Relaxed structures from a DFT study of Mg at the Σ5 (210)[001] symmetric tilt grain boundary in fcc Al

They can include metastable forms and reference structures, such as a clean host or a free molecule. Learned potentials proposed many of the starting structures, and made any amorphous part.

A periodic cell (Al159Mg), relaxed in r2SCAN with the first 25 atoms held:
160
Lattice="9.9866 4.4662 0 0 8.9323 0 0 0 29.5646" pbc="T T T"
Al 1.997 0.936 0
Al 0 5.402 0
Al 3.995 5.402 0
Al 7.989 5.402 0
Al 5.992 9.868 0
Al 1.997 3.582 1.27
Al 5.992 3.583 1.27
Al 0 8.049 1.27
Al 3.995 8.049 1.27
Al 7.989 8.049 1.27
Al 0 1.785 1.966
Al 1.997 6.252 1.966
Al 5.992 6.252 1.966
Al 3.995 10.718 1.966
Al 7.989 10.718 1.966
Al 0 1.785 27.598
Al 1.997 6.252 27.598
Al 5.992 6.252 27.598
Al 3.995 10.718 27.598
Al 7.989 10.718 27.598
Al 1.997 3.582 28.295
Al 5.992 3.583 28.295
Al 0 8.049 28.295
Al 3.995 8.049 28.295
Al 7.989 8.049 28.295
Al 0.002 4.487 2.9
Al 3.995 4.487 2.9
Al 7.991 4.487 2.9
Al 1.999 8.954 2.898
Al 5.994 8.952 2.899
Al 1.994 2.667 3.841
Al 3.993 7.133 3.841
Al 7.987 7.133 3.842
Al 5.991 11.597 3.842
Al 9.985 11.598 3.841
Al 1.995 5.361 4.694
Al 5.988 5.361 4.696
Al 9.985 5.36 4.696
Al 3.992 9.826 4.697
Al 7.987 9.826 4.697
Al 0.001 3.574 5.594
Al 3.994 3.572 5.593
Al 7.99 3.573 5.593
Al 1.997 8.039 5.593
Al 5.991 8.04 5.594
Al 1.997 1.772 6.488
Al 0 6.239 6.489
Al 3.995 6.241 6.487
Al 7.99 6.239 6.49
Al 5.993 10.705 6.487
Al 1.999 4.453 7.38
Al 5.993 4.451 7.383
Al 0.002 8.916 7.385
Al 3.997 8.916 7.383
Al 7.991 8.918 7.381
Al 0.002 2.662 8.278
Al 3.996 2.662 8.28
Al 1.999 7.131 8.279
Al 5.996 7.129 8.279
Al 7.993 11.596 8.278
Al 0.003 5.332 9.175
Al 3.995 5.33 9.171
Al 7.993 5.33 9.173
Al 2.002 9.794 9.173
Al 5.998 9.794 9.171
Al 2.001 3.544 10.066
Al 6 3.539 10.07
Al 0.007 8.009 10.079
Al 3.999 8.005 10.07
Al 7.998 8.01 10.064
Al 0.004 1.768 10.927
Al 2.001 6.238 10.931
Al 5.994 6.233 10.925
Al 4.003 10.698 10.925
Al 7.997 10.704 10.929
Al 0.001 4.423 11.879
Al 4.008 4.423 11.858
Al 7.991 4.411 11.87
Al 2.002 8.876 11.874
Al 5.984 8.887 11.857
Al 2.024 2.646 12.761
Al 0.002 7.108 12.839
Al 4.011 7.124 12.809
Al 7.97 7.114 12.759
Al 5.979 11.591 12.807
Al 0.005 0.842 13.506
Al 2.047 5.336 13.505
Al 5.996 5.318 13.512
Al 4.003 9.784 13.513
Al 7.946 9.803 13.502
Al 3.982 3.489 14.789
Mg 0.002 3.558 14.79
Al 2.022 7.974 14.788
Al 6.017 7.959 14.785
Al 7.973 12.439 14.788
Al 2.038 5.348 16.074
Al 5.986 5.329 16.064
Al 9.983 5.317 16.072
Al 3.988 9.798 16.064
Al 7.94 9.816 16.072
Al 0 7.12 16.745
Al 2.021 2.661 16.82
Al 5.978 2.673 16.774
Al 4.009 7.138 16.772
Al 7.964 7.127 16.82
Al 4.004 4.44 17.723
Al 7.985 4.426 17.709
Al 1.997 8.893 17.707
Al 5.978 8.906 17.719
Al 9.985 8.908 17.701
Al -0.001 1.784 18.648
Al 5.984 6.249 18.648
Al 1.992 6.252 18.645
Al 7.99 10.719 18.645
Al 3.996 10.715 18.65
Al 1.995 3.559 19.512
Al 5.995 3.553 19.508
Al -0.001 8.021 19.499
Al 3.993 8.019 19.508
Al 7.992 8.025 19.511
Al 0.002 5.343 20.398
Al 3.993 5.34 20.401
Al 7.99 5.341 20.399
Al 1.997 9.806 20.399
Al 5.996 9.808 20.401
Al 0 2.671 21.295
Al 3.994 2.672 21.293
Al 1.995 7.138 21.293
Al 5.991 7.137 21.292
Al 7.991 11.605 21.294
Al 1.996 4.458 22.192
Al 5.989 4.457 22.189
Al 3.994 8.923 22.189
Al 7.989 8.925 22.191
Al 9.984 13.39 22.187
Al 1.995 1.776 23.083
Al 3.993 6.243 23.083
Al 7.987 6.243 23.083
Al 5.99 10.711 23.085
Al 9.984 10.709 23.082
Al 3.991 3.574 23.979
Al 7.986 3.574 23.979
Al 1.993 8.041 23.978
Al 5.989 8.041 23.979
Al 9.983 8.04 23.979
Al 1.994 5.361 24.872
Al 5.99 5.359 24.872
Al 9.984 5.36 24.871
Al 3.991 9.826 24.87
Al 7.986 9.826 24.871
Al 1.998 2.663 25.728
Al -0.001 7.13 25.727
Al 3.994 7.13 25.726
Al 7.989 7.129 25.727
Al 5.992 11.597 25.728
Al 3.993 4.483 26.663
Al 7.987 4.484 26.665
Al 1.996 8.95 26.666
Al 5.991 8.948 26.663
Al 9.984 8.949 26.665

A periodic cell (Al159Mg), relaxed in r2SCAN with the first 25 atoms held:
160
Lattice="9.9866 4.4662 0 0 8.9323 0 0 0 29.5646" pbc="T T T"
Al 1.997 0.936 0
Al 0 5.402 0
Al 3.995 5.402 0
Al 7.989 5.402 0
Al 5.992 9.868 0
Al 1.997 3.582 1.27
Al 5.992 3.583 1.27
Al 0 8.049 1.27
Al 3.995 8.049 1.27
Al 7.989 8.049 1.27
Al 0 1.785 1.966
Al 1.997 6.252 1.966
Al 5.992 6.252 1.966
Al 3.995 10.718 1.966
Al 7.989 10.718 1.966
Al 0 1.785 27.598
Al 1.997 6.252 27.598
Al 5.992 6.252 27.598
Al 3.995 10.718 27.598
Al 7.989 10.718 27.598
Al 1.997 3.582 28.295
Al 5.992 3.583 28.295
Al 0 8.049 28.295
Al 3.995 8.049 28.295
Al 7.989 8.049 28.295
Al 0.001 4.48 2.903
Al 3.995 4.479 2.903
Al 7.99 4.481 2.903
Al 1.998 8.947 2.903
Al 5.992 8.945 2.902
Al 1.996 2.655 3.845
Al -0.001 7.121 3.844
Al 3.993 7.119 3.844
Al 7.988 7.122 3.843
Al 5.989 11.587 3.843
Al 1.995 5.342 4.701
Al 5.989 5.345 4.697
Al 9.986 5.344 4.699
Al 3.992 9.81 4.697
Al 7.989 9.809 4.698
Al 0.003 3.551 5.6
Al 3.993 3.55 5.601
Al 1.999 8.018 5.597
Al 5.992 8.018 5.595
Al 7.99 12.485 5.597
Al 1.998 1.746 6.497
Al 0.001 6.213 6.495
Al 3.995 6.212 6.494
Al 7.993 6.217 6.489
Al 5.991 10.681 6.49
Al 1.999 4.418 7.4
Al 5.993 4.421 7.386
Al 0.006 8.889 7.39
Al 3.994 8.887 7.39
Al 7.992 8.886 7.389
Al 0.012 2.627 8.289
Al 3.992 2.627 8.293
Al 2.001 7.098 8.284
Al 5.996 7.096 8.283
Al 7.993 11.561 8.283
Al 0.008 5.29 9.182
Al 3.997 5.289 9.184
Al 7.998 5.294 9.173
Al 2.001 9.76 9.196
Al 5.993 9.76 9.17
Al 2.004 3.495 10.118
Al 5.985 3.494 10.07
Al 0.012 7.967 10.077
Al 3.998 7.965 10.077
Al 8.01 7.957 10.069
Al 2.005 6.192 10.933
Al 6.001 6.185 10.923
Al 7.995 10.654 10.923
Al 0.014 1.723 10.964
Al 3.995 10.653 10.969
Al 7.96 4.361 11.824
Al 6.033 8.824 11.827
Al 0.008 4.366 11.902
Al 3.997 4.37 11.903
Al 2.007 8.817 11.906
Al 4.028 7.041 12.797
Al 8.004 7.088 12.813
Al 9.966 11.506 12.793
Al 5.989 11.553 12.818
Mg 2.002 2.54 13.106
Al 9.88 5.157 13.501
Al 2.002 5.335 13.524
Al 6.038 5.295 13.511
Al 4.118 9.629 13.503
Al 7.957 9.762 13.511
Al 2.007 8.001 14.774
Al 6.033 7.965 14.798
Al 7.964 12.435 14.805
Al 4.105 3.619 14.861
Al 9.888 8.096 14.862
Al 0.001 0.959 16.027
Al 3.987 9.891 16.029
Al 1.996 5.423 16.071
Al 6.003 5.398 16.067
Al 7.976 9.865 16.067
Al 2.001 2.749 16.71
Al 5.997 2.72 16.792
Al 4.004 7.205 16.757
Al 7.989 7.186 16.789
Al 9.984 11.67 16.761
Al 0.003 4.504 17.703
Al 3.994 4.501 17.703
Al 7.998 4.49 17.695
Al 1.997 8.973 17.675
Al 5.984 8.957 17.696
Al 0.009 1.843 18.625
Al 3.987 1.844 18.625
Al 1.997 6.319 18.636
Al 5.987 6.301 18.642
Al 7.995 10.77 18.643
Al 2 3.61 19.485
Al 5.994 3.607 19.496
Al 0.007 8.078 19.491
Al 3.992 8.078 19.491
Al 7.992 8.073 19.497
Al 2.001 0.923 20.383
Al 0.005 5.39 20.392
Al 3.997 5.389 20.39
Al 7.994 5.387 20.384
Al 5.993 9.854 20.386
Al 0.002 2.712 21.281
Al 3.996 2.712 21.281
Al 1.998 7.182 21.285
Al 5.991 7.18 21.284
Al 7.992 11.647 21.286
Al 0 0.027 22.179
Al 1.997 4.491 22.178
Al 5.994 4.492 22.181
Al 3.994 8.96 22.179
Al 7.989 8.959 22.181
Al 1.996 1.806 23.073
Al 3.993 6.273 23.075
Al 7.99 6.273 23.074
Al 5.991 10.738 23.074
Al 9.985 10.738 23.075
Al 3.991 3.598 23.971
Al 7.987 3.598 23.972
Al 1.994 8.064 23.971
Al 5.989 8.064 23.972
Al 9.984 8.063 23.972
Al 1.994 5.377 24.867
Al 5.99 5.377 24.866
Al 9.985 5.379 24.864
Al 3.993 9.844 24.865
Al 7.987 9.845 24.868
Al 1.998 2.677 25.723
Al 0 7.143 25.725
Al 3.993 7.143 25.724
Al 7.991 7.143 25.723
Al 5.992 11.609 25.724
Al 3.993 4.489 26.663
Al 7.989 4.49 26.662
Al 1.996 8.957 26.662
Al 5.991 8.956 26.661
Al 9.985 8.955 26.662

A periodic cell (Al160Mg), relaxed in r2SCAN with the first 25 atoms held:
161
Lattice="9.9866 4.4662 0 0 8.9323 0 0 0 29.5646" pbc="T T T"
Al 1.997 0.936 0
Al 0 5.402 0
Al 3.995 5.402 0
Al 7.989 5.402 0
Al 5.992 9.868 0
Al 1.997 3.582 1.27
Al 5.992 3.583 1.27
Al 0 8.049 1.27
Al 3.995 8.049 1.27
Al 7.989 8.049 1.27
Al 0 1.785 1.966
Al 1.997 6.252 1.966
Al 5.992 6.252 1.966
Al 3.995 10.718 1.966
Al 7.989 10.718 1.966
Al 0 1.785 27.598
Al 1.997 6.252 27.598
Al 5.992 6.252 27.598
Al 3.995 10.718 27.598
Al 7.989 10.718 27.598
Al 1.997 3.582 28.295
Al 5.992 3.583 28.295
Al 0 8.049 28.295
Al 3.995 8.049 28.295
Al 7.989 8.049 28.295
Al 0.001 4.487 2.888
Al 3.996 4.487 2.886
Al 7.99 4.486 2.886
Al 1.999 8.951 2.886
Al 5.994 8.951 2.886
Al 1.997 2.666 3.827
Al 3.996 7.128 3.825
Al 7.986 7.131 3.827
Al 5.991 11.594 3.828
Al 9.985 11.594 3.828
Al 1.996 5.355 4.678
Al 5.991 5.356 4.676
Al 9.984 5.359 4.667
Al 3.992 9.82 4.678
Al 7.989 9.821 4.679
Al 0.002 3.568 5.571
Al 3.997 3.568 5.568
Al 1.999 8.033 5.565
Al 5.991 8.034 5.571
Al 7.989 12.501 5.565
Al 2.001 1.768 6.46
Al 0.003 6.23 6.461
Al 4.001 6.233 6.458
Al 7.99 6.235 6.463
Al 5.993 10.697 6.457
Al 0.003 8.918 7.325
Al 2 4.442 7.353
Al 5.997 4.443 7.352
Al 3.997 8.907 7.35
Al 7.995 8.91 7.353
Al 0.004 2.651 8.244
Al 4.001 2.656 8.244
Al 2.007 7.116 8.23
Al 5.996 7.119 8.245
Al 7.986 11.584 8.23
Al 0.006 5.319 9.138
Al 4.006 5.317 9.125
Al 7.989 5.329 9.128
Al 2.01 9.791 9.129
Al 5.992 9.78 9.126
Al 0.009 8.028 9.934
Al 2.002 3.531 10.033
Al 6.006 3.528 10.025
Al 3.998 7.991 10.025
Al 8.001 7.996 10.031
Al 0.005 1.752 10.896
Al 2.029 6.213 10.874
Al 5.992 6.223 10.888
Al 4.011 10.69 10.889
Al 7.972 10.681 10.875
Al 4.036 4.402 11.801
Al 7.97 4.421 11.815
Al 2.03 8.883 11.818
Al 5.962 8.865 11.8
Al 0.002 4.408 11.859
Al 0.009 7.166 12.475
Al 2.025 2.62 12.721
Al 7.974 7.088 12.722
Al 4.011 7.12 12.776
Al 5.986 11.59 12.774
Al 0.01 0.768 13.49
Al 2.124 5.279 13.468
Al 5.985 5.321 13.502
Al 7.879 9.745 13.469
Al 4.023 9.787 13.502
Mg 0.007 3.391 14.784
Al 3.984 3.483 14.788
Al 7.886 3.559 14.798
Al 0.007 6.188 14.788
Al 2.123 8.017 14.791
Al 6.026 7.952 14.78
Al 0.005 0.788 16.088
Al 2.127 5.299 16.105
Al 5.974 5.342 16.076
Al 4.009 9.811 16.073
Al 7.866 9.773 16.105
Al 5.984 2.68 16.812
Al 4.011 7.144 16.807
Al 2.026 2.643 16.858
Al 7.972 7.11 16.855
Al 0.002 7.187 17.094
Al 0.004 4.435 17.714
Al 4.036 4.428 17.783
Al 7.968 4.443 17.762
Al 2.024 8.908 17.762
Al 5.958 8.893 17.777
Al 0.003 1.777 18.678
Al 2.022 6.235 18.7
Al 5.987 6.246 18.685
Al 4.004 10.713 18.687
Al 7.969 10.703 18.7
Al 1.996 3.552 19.543
Al 7.997 8.021 19.544
Al 6.002 3.547 19.553
Al 0.001 8.046 19.639
Al 3.991 8.014 19.554
Al 0.006 5.334 20.433
Al 4.004 5.332 20.448
Al 7.986 5.346 20.444
Al 2.006 9.811 20.444
Al 5.99 9.799 20.447
Al 0.002 2.666 21.327
Al 3.998 2.669 21.327
Al 2.004 7.129 21.341
Al 5.994 7.135 21.326
Al 7.987 11.596 21.341
Al 1.997 4.452 22.219
Al 5.993 4.452 22.219
Al 0.002 8.928 22.246
Al 3.994 8.921 22.221
Al 7.993 8.921 22.218
Al 1.998 1.774 23.111
Al 0 6.238 23.108
Al 3.997 6.239 23.113
Al 7.988 6.242 23.11
Al 5.989 10.706 23.114
Al 3.993 3.572 24.002
Al 1.995 8.037 24.005
Al 5.991 8.039 24.001
Al 9.984 8.037 24.002
Al 7.987 12.503 24.006
Al -0.001 0.894 24.9
Al 1.995 5.357 24.889
Al 5.992 5.355 24.892
Al 3.991 9.822 24.889
Al 7.989 9.823 24.888
Al 2 2.662 25.742
Al 0.001 7.127 25.74
Al 3.996 7.127 25.741
Al 7.989 7.128 25.742
Al 5.991 11.593 25.741
Al 3.993 4.483 26.675
Al 7.988 4.483 26.679
Al 5.99 8.949 26.677
Al 9.985 8.949 26.677
Al 1.998 8.95 26.68

A periodic cell (Al159Mg), relaxed in r2SCAN with the first 25 atoms held:
160
Lattice="9.9866 4.4662 0 0 8.9323 0 0 0 29.5646" pbc="T T T"
Al 1.997 0.936 0
Al 0 5.402 0
Al 3.995 5.402 0
Al 7.989 5.402 0
Al 5.992 9.868 0
Al 1.997 3.582 1.27
Al 5.992 3.583 1.27
Al 0 8.049 1.27
Al 3.995 8.049 1.27
Al 7.989 8.049 1.27
Al 0 1.785 1.966
Al 1.997 6.252 1.966
Al 5.992 6.252 1.966
Al 3.995 10.718 1.966
Al 7.989 10.718 1.966
Al 0 1.785 27.598
Al 1.997 6.252 27.598
Al 5.992 6.252 27.598
Al 3.995 10.718 27.598
Al 7.989 10.718 27.598
Al 1.997 3.582 28.295
Al 5.992 3.583 28.295
Al 0 8.049 28.295
Al 3.995 8.049 28.295
Al 7.989 8.049 28.295
Al 0.002 4.485 2.902
Al 3.994 4.486 2.9
Al 7.991 4.485 2.901
Al 1.998 8.952 2.9
Al 5.993 8.952 2.9
Al 1.994 2.662 3.842
Al 3.992 7.13 3.841
Al 7.989 7.13 3.842
Al 5.992 11.595 3.841
Al 9.985 11.596 3.84
Al 1.993 5.357 4.696
Al 5.989 5.358 4.695
Al 9.985 5.357 4.697
Al 3.993 9.824 4.694
Al 7.987 9.823 4.696
Al -0.001 3.568 5.595
Al 3.994 3.568 5.594
Al 1.996 8.036 5.595
Al 5.992 8.036 5.593
Al 7.99 12.501 5.594
Al 1.998 1.767 6.491
Al 0 6.235 6.49
Al 3.994 6.237 6.489
Al 7.991 6.234 6.491
Al 5.994 10.701 6.489
Al 2.001 4.446 7.385
Al 5.994 4.447 7.385
Al 0.003 8.913 7.389
Al 3.996 8.914 7.385
Al 7.99 8.912 7.384
Al 0.001 2.658 8.281
Al 4.001 2.658 8.282
Al 2.001 7.128 8.284
Al 5.992 7.125 8.284
Al 7.993 11.594 8.281
Al 0.003 5.329 9.168
Al 3.999 5.329 9.175
Al 7.993 5.322 9.178
Al 2.003 9.785 9.177
Al 5.993 9.794 9.176
Al 2.013 3.528 10.074
Al 5.997 3.543 10.076
Al 0.007 7.995 10.094
Al 4.002 8.009 10.076
Al 7.986 7.997 10.069
Al 0.008 1.74 10.927
Al 2.02 6.248 10.942
Al 5.994 6.236 10.936
Al 4.003 10.699 10.939
Al 7.977 10.713 10.942
Mg 0.003 4.405 11.934
Al 4.002 4.424 11.868
Al 7.99 4.419 11.89
Al 2.005 8.883 11.891
Al 5.992 8.892 11.864
Al 5.973 2.672 12.814
Al 4.016 7.136 12.81
Al 2.048 2.641 12.855
Al 0 7.133 12.873
Al 7.945 7.108 12.853
Al 0.006 0.878 13.514
Al 5.98 5.324 13.525
Al 2.072 5.353 13.55
Al 4.016 9.784 13.525
Al 7.921 9.825 13.549
Al 0.016 3.522 14.83
Al 4.016 3.509 14.81
Al 2.018 7.994 14.807
Al 5.983 7.975 14.809
Al 7.982 12.469 14.805
Al 1.999 5.349 16.088
Al 5.985 5.342 16.072
Al 9.984 5.351 16.063
Al 3.995 9.809 16.072
Al 7.985 9.813 16.085
Al 2.005 2.676 16.77
Al 0.003 7.146 16.759
Al 4.001 7.143 16.78
Al 7.988 7.142 16.769
Al 5.992 11.61 16.781
Al 0.001 4.446 17.71
Al 3.997 4.443 17.712
Al 7.991 4.445 17.702
Al 1.997 8.911 17.703
Al 5.992 8.91 17.712
Al 0.001 1.797 18.64
Al 3.995 1.795 18.645
Al 1.996 6.264 18.647
Al 5.994 6.26 18.645
Al 7.994 10.732 18.645
Al 2 3.566 19.501
Al 5.997 3.566 19.504
Al 0.002 8.033 19.497
Al 3.995 8.03 19.503
Al 7.993 8.032 19.501
Al 0.004 5.35 20.396
Al 3.998 5.35 20.395
Al 7.993 5.351 20.393
Al 2 9.818 20.394
Al 5.997 9.817 20.395
Al 0.002 2.681 21.29
Al 3.997 2.681 21.291
Al 1.998 7.148 21.291
Al 5.994 7.146 21.29
Al 7.991 11.614 21.291
Al 0 -0.001 22.184
Al 1.998 4.464 22.186
Al 5.993 4.466 22.187
Al 3.995 8.932 22.185
Al 7.99 8.931 22.185
Al 1.997 1.783 23.079
Al -0.001 6.249 23.08
Al 3.995 6.249 23.08
Al 7.989 6.249 23.08
Al 5.992 10.716 23.081
Al 3.992 3.579 23.975
Al 7.987 3.579 23.976
Al 1.995 8.045 23.975
Al 5.991 8.046 23.976
Al 9.984 8.045 23.976
Al 1.995 5.364 24.869
Al 5.99 5.364 24.869
Al 9.985 5.363 24.869
Al 3.993 9.831 24.87
Al 7.987 9.829 24.87
Al 1.997 2.667 25.725
Al 0 7.133 25.726
Al 3.995 7.131 25.727
Al 7.99 7.133 25.726
Al 5.992 11.599 25.726
Al 3.994 4.485 26.663
Al 7.989 4.485 26.663
Al 1.996 8.951 26.663
Al 5.992 8.95 26.663
Al 9.986 8.95 26.664

A periodic cell (Al159Mg), relaxed in r2SCAN with the first 25 atoms held:
160
Lattice="9.9866 4.4662 0 0 8.9323 0 0 0 29.5646" pbc="T T T"
Al 1.997 0.936 0
Al 0 5.402 0
Al 3.995 5.402 0
Al 7.989 5.402 0
Al 5.992 9.868 0
Al 1.997 3.582 1.27
Al 5.992 3.583 1.27
Al 0 8.049 1.27
Al 3.995 8.049 1.27
Al 7.989 8.049 1.27
Al 0 1.785 1.966
Al 1.997 6.252 1.966
Al 5.992 6.252 1.966
Al 3.995 10.718 1.966
Al 7.989 10.718 1.966
Al 0 1.785 27.598
Al 1.997 6.252 27.598
Al 5.992 6.252 27.598
Al 3.995 10.718 27.598
Al 7.989 10.718 27.598
Al 1.997 3.582 28.295
Al 5.992 3.583 28.295
Al 0 8.049 28.295
Al 3.995 8.049 28.295
Al 7.989 8.049 28.295
Al 0 4.486 2.898
Al 3.995 4.487 2.899
Al 7.991 4.486 2.9
Al 1.998 8.951 2.9
Al 5.994 8.951 2.9
Al 1.995 2.664 3.841
Al -0.001 7.131 3.842
Al 3.993 7.131 3.841
Al 7.988 7.131 3.841
Al 5.99 11.598 3.842
Al 1.994 5.359 4.696
Al 5.989 5.358 4.694
Al 9.983 5.358 4.697
Al 3.992 9.824 4.696
Al 7.986 9.824 4.696
Al 3.993 3.572 5.593
Al 1.996 8.036 5.594
Al 5.993 8.037 5.594
Al 9.986 8.039 5.591
Al 7.99 12.503 5.595
Al 2.002 1.77 6.487
Al 0.001 6.239 6.494
Al 3.996 6.238 6.49
Al 7.987 6.237 6.486
Al 5.991 10.704 6.492
Al 5.989 4.449 7.388
Al 2.002 4.454 7.386
Al 0 8.916 7.391
Al 4 8.914 7.385
Al 7.987 8.92 7.384
Al 0.002 2.669 8.264
Al 4 2.666 8.287
Al 2.003 7.123 8.283
Al 5.993 7.128 8.286
Al 7.99 11.592 8.284
Al 0.004 5.324 9.186
Al 4.007 5.333 9.183
Al 7.975 5.32 9.167
Al 2.02 9.785 9.171
Al 5.989 9.8 9.184
Al 5.992 3.539 10.085
Al 2.024 3.563 10.075
Al 0.01 7.983 10.079
Al 4.008 8.004 10.086
Al 7.975 8.027 10.079
Al 2.011 6.238 10.944
Al 7.988 10.705 10.944
Mg 0.005 1.772 10.961
Al 6.006 6.237 10.95
Al 3.993 10.702 10.951
Al 4.003 4.422 11.886
Al 7.976 4.397 11.909
Al 0 4.451 11.907
Al 2.019 8.868 11.905
Al 5.991 8.89 11.884
Al 0.004 7.117 12.829
Al 4.005 7.119 12.826
Al 5.987 11.587 12.831
Al 2.019 2.662 12.868
Al 7.974 7.13 12.864
Al 2.017 5.332 13.531
Al 5.984 5.319 13.531
Al 4.011 9.785 13.532
Al 7.979 9.803 13.531
Al 0.009 0.838 13.563
Al 0.01 3.523 14.811
Al 4.01 3.511 14.807
Al 2.01 7.975 14.805
Al 5.994 7.978 14.806
Al 7.993 12.437 14.807
Al 1.995 5.339 16.076
Al 5.989 5.337 16.075
Al 9.983 5.339 16.091
Al 3.994 9.805 16.076
Al 7.986 9.805 16.076
Al 2.002 2.67 16.77
Al 0.002 7.134 16.776
Al 3.998 7.136 16.774
Al 7.988 7.137 16.771
Al 5.994 11.601 16.774
Al 0.001 4.436 17.707
Al 3.996 4.437 17.708
Al 7.987 4.438 17.711
Al 2 8.905 17.71
Al 5.992 8.905 17.709
Al 3.996 1.791 18.646
Al 1.998 6.256 18.644
Al 5.992 6.256 18.646
Al 7.99 10.722 18.645
Al -0.001 1.794 18.65
Al 1.999 3.56 19.5
Al 5.994 3.559 19.503
Al 0.002 8.027 19.503
Al 3.997 8.026 19.504
Al 7.992 8.027 19.503
Al 0.003 5.346 20.396
Al 3.997 5.345 20.395
Al 7.991 5.346 20.397
Al 2.001 9.811 20.397
Al 5.995 9.811 20.397
Al 0 2.676 21.293
Al 3.996 2.675 21.292
Al 1.998 7.143 21.291
Al 5.993 7.141 21.291
Al 7.99 11.608 21.291
Al 1.997 4.46 22.186
Al 5.993 4.46 22.187
Al -0.001 8.927 22.186
Al 3.996 8.927 22.187
Al 7.989 8.927 22.186
Al 1.996 1.779 23.081
Al -0.001 6.245 23.08
Al 3.994 6.245 23.081
Al 7.988 6.245 23.081
Al 5.991 10.711 23.082
Al 3.992 3.575 23.976
Al 7.987 3.576 23.977
Al 1.995 8.042 23.976
Al 5.99 8.042 23.977
Al 9.984 8.042 23.977
Al 1.994 5.361 24.87
Al 5.99 5.361 24.87
Al 9.984 5.361 24.87
Al 3.993 9.827 24.87
Al 7.987 9.828 24.87
Al 1.998 2.664 25.726
Al 0 7.13 25.726
Al 3.995 7.131 25.727
Al 7.989 7.131 25.726
Al 5.992 11.597 25.727
Al -0.001 4.484 26.663
Al 3.993 4.484 26.663
Al 7.989 4.483 26.663
Al 5.992 8.95 26.663
Al 1.997 8.95 26.663

A periodic cell (Al159Mg), relaxed in r2SCAN with the first 25 atoms held:
160
Lattice="9.9866 4.4662 0 0 8.9323 0 0 0 29.5646" pbc="T T T"
Al 1.997 0.936 0
Al 0 5.402 0
Al 3.995 5.402 0
Al 7.989 5.402 0
Al 5.992 9.868 0
Al 1.997 3.582 1.27
Al 5.992 3.583 1.27
Al 0 8.049 1.27
Al 3.995 8.049 1.27
Al 7.989 8.049 1.27
Al 0 1.785 1.966
Al 1.997 6.252 1.966
Al 5.992 6.252 1.966
Al 3.995 10.718 1.966
Al 7.989 10.718 1.966
Al 0 1.785 27.598
Al 1.997 6.252 27.598
Al 5.992 6.252 27.598
Al 3.995 10.718 27.598
Al 7.989 10.718 27.598
Al 1.997 3.582 28.295
Al 5.992 3.583 28.295
Al 0 8.049 28.295
Al 3.995 8.049 28.295
Al 7.989 8.049 28.295
Al 0 4.489 2.898
Al 3.995 4.49 2.897
Al 7.99 4.489 2.9
Al 1.997 8.957 2.898
Al 5.992 8.954 2.899
Al 1.995 2.67 3.84
Al 3.991 7.135 3.841
Al 7.987 7.137 3.84
Al 5.989 11.603 3.841
Al 9.984 11.602 3.841
Al 1.993 5.366 4.693
Al 5.988 5.367 4.696
Al 9.984 5.366 4.696
Al 3.99 9.831 4.694
Al 7.986 9.832 4.694
Al 3.993 3.582 5.591
Al 7.988 3.579 5.593
Al 1.995 8.045 5.591
Al 5.99 8.045 5.59
Al 9.985 8.046 5.59
Al 1.995 1.782 6.486
Al 3.993 6.246 6.487
Al 7.989 6.248 6.486
Al 5.991 10.714 6.488
Al 9.986 10.714 6.489
Al 1.996 4.462 7.38
Al 5.992 4.46 7.383
Al 0 8.926 7.383
Al 3.993 8.925 7.384
Al 7.99 8.927 7.38
Al 0.002 2.676 8.277
Al 3.994 2.674 8.278
Al 1.996 7.141 8.279
Al 5.993 7.139 8.278
Al 7.992 11.608 8.279
Al 0.002 5.346 9.176
Al 3.995 5.343 9.172
Al 7.99 5.344 9.164
Al 2 9.81 9.168
Al 5.992 9.808 9.173
Al 2.001 3.564 10.065
Al 5.991 3.555 10.071
Al 0.002 8.025 10.077
Al 3.999 8.021 10.069
Al 7.991 8.03 10.062
Al 0 1.79 10.922
Al 4.003 1.79 10.924
Al 2.001 6.249 10.929
Al 5.987 6.255 10.925
Al 7.988 10.713 10.928
Al 7.972 4.429 11.845
Al -0.001 4.433 11.886
Al 4.008 4.444 11.869
Al 2.013 8.893 11.852
Al 5.976 8.91 11.868
Al 2.033 2.703 12.769
Al 0 7.113 12.809
Al 4.006 7.133 12.817
Al 7.95 7.169 12.768
Al 5.981 11.599 12.813
Al 2.016 5.343 13.515
Al 6.015 5.337 13.516
Al 3.976 9.802 13.517
Al 7.972 9.806 13.514
Mg 9.984 5.367 13.578
Al 4.003 3.51 14.794
Al 0.001 3.578 14.815
Al 2.024 7.94 14.815
Al 5.991 7.972 14.794
Al 7.97 12.398 14.815
Al 1.995 5.314 16.069
Al 5.985 5.317 16.067
Al 3.99 9.781 16.067
Al 7.983 9.779 16.068
Al 9.985 5.303 16.178
Al 2.005 2.646 16.778
Al 0 7.103 16.784
Al 3.998 7.114 16.776
Al 7.982 7.111 16.775
Al 5.987 11.58 16.776
Al -0.001 4.406 17.71
Al 3.994 4.418 17.708
Al 7.97 4.409 17.732
Al 2.014 8.875 17.735
Al 5.989 8.884 17.707
Al 1.997 6.23 18.649
Al 5.99 6.235 18.648
Al 3.995 10.702 18.647
Al 7.989 10.695 18.649
Al 0 1.776 18.677
Al 2.001 3.54 19.507
Al 5.988 3.537 19.51
Al 0.001 8.002 19.513
Al 4.002 8.004 19.511
Al 7.99 8.007 19.506
Al 0.001 5.326 20.403
Al 3.996 5.326 20.398
Al 7.99 5.326 20.405
Al 2.002 9.793 20.405
Al 5.993 9.792 20.399
Al 0 2.664 21.307
Al 3.993 2.658 21.295
Al 1.999 7.124 21.297
Al 5.995 7.125 21.295
Al 7.989 11.59 21.297
Al 1.998 4.447 22.191
Al 5.991 4.445 22.191
Al -0.001 8.911 22.192
Al 3.996 8.912 22.192
Al 7.987 8.914 22.192
Al 1.998 1.767 23.088
Al 3.994 6.234 23.084
Al 7.988 6.233 23.088
Al 5.989 10.699 23.085
Al 9.985 10.7 23.085
Al 3.993 3.566 23.979
Al 1.994 8.033 23.978
Al 5.989 8.033 23.98
Al 9.984 8.033 23.982
Al 7.986 12.499 23.981
Al 1.994 5.355 24.871
Al 5.991 5.353 24.874
Al 9.983 5.353 24.874
Al 3.993 9.82 24.874
Al 7.986 9.82 24.871
Al 1.997 2.659 25.729
Al 0 7.125 25.729
Al 3.994 7.125 25.728
Al 7.989 7.124 25.729
Al 5.994 11.59 25.728
Al -0.001 4.481 26.666
Al 3.993 4.48 26.664
Al 7.988 4.481 26.666
Al 1.997 8.947 26.664
Al 5.991 8.947 26.664
